Computed values

With LDA, we obtain for barium aluminum tantalate (Ba$_2$AlTaO$_6$) (#225) a lowest ω$_{opt}$(Γ) (< 0 if imaginary) of 140.6 cm^-1, a mean electronic dielectric constant ε$_∞$ of 4.698, an orientationally averaged refractive index in the long-wavelength limit of 2.168 and a signed birefringence (n$_ε$ − n$_ω$) of 0.000. With PBEsol, we obtain for GaAuTe$_2$ (#122) (+2.4% axial strain in the [110] direction) a lowest ω$_{opt}$(Γ) (< 0 if imaginary) of 22.41 cm^-1. With r2SCAN, we obtain for SnZn$_2$SiN$_4$ (#82) (-1% (001) biaxial strain) a lowest ω$_{opt}$(Γ) (< 0 if imaginary) of 161.6 cm^-1, a mean electronic dielectric constant ε$_∞$ of 5.672 and an orientationally averaged refractive index in the long-wavelength limit of 2.382. Calculations on InAl$_2$PBi$_2$ (#156) with PET-MAD-S 1.6 (machine-learned potential) (remark: metallic, and in good metals electrons carry most of the heat; the lattice part leaves out scattering by electrons, so may be too high) yield a lowest ω$_{opt}$(Γ) (< 0 if imaginary) of 31.98 cm^-1, an average lattice thermal conductivity at 300 K of 5.453 W/m·K, a lattice contribution to the thermal conductivity normal to the c axis at 300 K of 5.980 W/m·K, a c-axis component of the lattice thermal conductivity tensor at 300 K of 4.399 W/m·K and an average lattice thermal conductivity of the isotopically pure crystal at 300 K of 5.454 W/m·K. With r2SCAN, we obtain for ZnPt$_3$CaSr (#160) (at p = 5 GPa) a lowest ω$_{opt}$(Γ) (< 0 if imaginary) of 77.36 cm^-1. With PET-OMAD-S (machine-learned potential), we obtain for HfSeH$_2$ (#31) (-1% axial strain in the [100] direction) a lowest ω$_{opt}$(Γ) (< 0 if imaginary) of 101.8 cm^-1. Calculations on TaRh (P4/mmm) with HSE12 yield a lowest ω$_{opt}$(Γ) (< 0 if imaginary) of 139.3 cm^-1. Calculations on La2AsS (P4/mmm) with PBEsol yield a lowest ω$_{opt}$(Γ) (< 0 if imaginary) of 83.63 cm^-1. With BLYP, we obtain for silver monobromide (AgBr) (#136) a lowest ω$_{opt}$(Γ) (< 0 if imaginary) of 12.20 cm^-1. With MACE-MPA-0 (machine-learned potential), we obtain for SiGe$_2$ (#44) a lowest ω$_{opt}$(Γ) (< 0 if imaginary) of 96.11 cm^-1. With vdW-DF2, we obtain for LuAlCO (P63mc) a lowest ω$_{opt}$(Γ) (< 0 if imaginary) of 69.80 cm^-1. With r2SCAN+D3(BJ), we obtain for MoSnS$_3$Te (#156) a lowest ω$_{opt}$(Γ) (< 0 if imaginary) of 21.39 cm^-1.